## Pt (I4/mmm), $\mathrm{Lu_{Pt}}$, sublattice concentration 1/36
r2SCAN+SOC results
density of states within about 0.4 eV of the Fermi level: 1.264 states/eV per atom

## La$_8$CoPd$_3$ (R$\bar{3}$m)
SOGGA results
density of states within about 0.4 eV of the Fermi level: 1.135 states/eV per atom

## BaAgGa3 (I4mm), neutral Ga-on-Ag antisite, 25-atom cell
DFT-r2SCAN results
density of states within about 0.4 eV of the Fermi level: 0.394 states/eV per atom

## Sr2MgRh4Ge3 (C222)
DFT-HSE06 results
density of states within about 0.4 eV of the Fermi level: 0.328 states/eV per atom

## Y5InAl2 (Fmmm), neutral In vacancy, 32-atom cell
DFT (LDA) results
density of states within about 0.4 eV of the Fermi level: 1.270 states/eV per atom

## PdTe$_2$ (P$\bar{3}$m1), $\mathrm{In_{Pd}}$, sublattice concentration 1/9
DFT-PBEsol results
density of states within about 0.4 eV of the Fermi level: 0.488 states/eV per atom

## Ti$_2$InN MAX phase, $\mathrm{As_{In}}$, dopant: As, 12.5%
r2SCAN+D3(BJ)-ATM results
density of states within about 0.4 eV of the Fermi level: 0.523 states/eV per atom

## TaMo$_4$ (I4/mmm), $\mathrm{Mn_{Mo}}$ (8-fold site), sublattice concentration 1/20
HSEsol results
density of states within about 0.4 eV of the Fermi level: 0.390 states/eV per atom
spin polarisation near the Fermi level: 12.27 %
net spin moment of the cell: 2.393 μB
largest spin moment on one atom: 3.855 μB